a-InGaZnO<sub>4</sub> (low density, 5.24 g/cc), Ga atom (bonded to 4 O at 1.83 to 1.92 Å), quenched structure 6, no defects
functional: LAK on r²SCAN geometries
remark: such values missed their lab check; a learned potential made the glass; the sign means little, as η is near 1
quadrupole coupling C_Q of ⁷¹Ga: 13.2 MHz

HCl on the (101) surface of α-cristobalite SiO<sub>2</sub> carrying 4.9 NH<sub>2</sub> groups per nm², coverage 0.61 per nm², reacted: split into Cl (unbound) and H (on N), 1 Cl-H bond opened
functional: r²SCAN+rVV10
remark: not checked against measurements; the surface is metastable, as it has a lower form; other products may be lower
reactive adsorption energy from the gas (negative if exothermic): -0.78 eV